Calculated properties

AlGa2N2P [P3m1]; PBE+D3(BJ); mean density of states in a window of roughly ±0.4 eV centred on EF: 0.064 states/eV per atom
NiW [P4/mmm], (110) surface plane, slab thickness = 5.6 Å; GGA-PBE; E_vac − EF: 4.37 eV
BGaSb2 [R3m], (11-20) surface plane, slab thickness = 4.0 Å; DFT-LDA; electron affinity (EA): 4.11 eV
ILa2Ni2 [P-6m2], (11-20) surface plane, slab thickness = 6.1 Å; r²SCAN; E_vac − EF: 3.10 eV
TiGeO4 [Cmmm], (010) surface, 12.9 Å film; HSE; calculated band gap: 2.89 eV
InGaNSb [R3m], (11-20) surface, 5.8 Å film; GGA-PBEsol (remark: doubtful); E_vac − EF: 4.68 eV
tetragonal rutile stannic oxide, (001) surface plane, slab thickness = 8.1 Å; GGA-PBE; electron affinity (EA): 5.93 eV; vs experiment: SnO2 (P42/mnm): electron affinity 4.8 eV
CdPbSTe [R3m], (11-20) surface, 6.3 Å film; HSE06@PBE; valence band maximum below the vacuum level: 5.45 eV
MgV2O6 (magnesium metavanadate) [C2/m]; PBE+U; calculated band gap: 2.74 eV
BaCuO3Sr [Imm2], (010) surface plane, slab thickness = 6.0 Å; GGA-PBEsol; E_vac − EF: 3.26 eV
Sc3Ta3AlGaN2 [Amm2]; RPBE; calculated band gap: 0.00 eV
MoSe2, P substituting for Se in a sheet, 7.14% P; HSE03; electron affinity (EA): 5.17 eV